Simulation summary

Crystal, System, Functional, Remark, Calculated bandgap [eV]
perovskite compound BaTiO3, "(001) film at -2% biaxial strain, space group P4mm", HSE06 on r2SCAN+rVV10 geometries, not checked against measurements, 3.37